DFT results

HSE06 gives cubic Sc3TlB (space group Pm-3m) a DOS within ~0.4 eV of EF of 0.640 states/eV per atom.
rVV10 predicts that a two-dimensional crystal of monoclinic Nb4GeSe8 (space group C2/m) (layer count 2) has a work function Φ of 5.6 eV.
r2SCAN+SOC gives Au2SbTe (space group R-3m) a volume of 23 Å3/atom.
r²SCAN gives Sc substituting for Al in NiAl2O4 (space group I41/amd) (1 in 8) (remark: doubtful: the cell isn't fully relaxed) an energy of substitution of -2.4 eV.
r²SCAN predicts that Fe substituting for Al in Y3AlO (space group R-3m) (1 in 7) has a DOS within ~0.4 eV of EF of 0.537 states/eV per atom, a spin polarization ratio near the Fermi energy of -6.21 % and a max. atomic spin moment ms of 3.097 Bohr magnetons.
PBEsol predicts that the rhombohedral Pd2NiAu(11-20) surface (space group R-3m) (film thickness 4.1 Å) has a work function Φ of 4.9 eV.
r²SCAN gives a neutral Ti vacancy in TiWCo3Al3 (space group P-4m2) (32-atom cell) a DOS within ~0.4 eV of EF of 0.645 states/eV per atom, a spin polarization ratio near the Fermi energy of -22.24 %, a net spin magnetic moment per cell of 22.69 Bohr magnetons and a max. atomic spin moment ms of 1.842 Bohr magnetons.
PBEsol gives orthorhombic SrIrIn2Ga2 (space group Pmma) a DOS within ~0.4 eV of EF of 0.286 states/eV per atom.